First-principles data

At the DFT (PBEsol) level, a slab model of the (001) surface of DySe (about 12 Å thick) shows a length of lattice vector a of 4.072 Å, a ⟨d_NN⟩ of 2.805 Å and a distance between the outermost atomic planes of 8.830 Å.